Computed values

Br2Mn (space group R3m); r2SCAN+U; largest local moment: 4.51 μB; μ0M: 0.34 T; magnetic energy difference ΔE = E_other − EFM (lowest-energy other order): -11 meV per magnetic atom; vs measured: Br2Mn (CdI2 type, P-3m1): ordered moment = 5 μB (for Mn)